## Lu (lutetium) (No. 194), +2% biaxial strain in the (11-20) plane
DFT (r2SCAN) results
lattice strain Δd/d_0 of the (11-20) planes: -1.062 %

## 2H-gallium(III) phosphide, +1.5% biaxial strain in the (11-20) plane
DFT (r2SCAN) results
lattice strain Δd/d_0 of the (11-20) planes: -0.709 %

## LaIrH6 (R-3m), +2.4% biaxial strain in the (11-20) plane
DFT (r2SCAN) results
lattice strain Δd/d_0 of the (11-20) planes: -1.186 %

## ZrScN (No. 187), -0.75% biaxial strain in the (11-20) plane
DFT (r2SCAN) results
lattice strain Δd/d_0 of the (11-20) planes: 0.328 %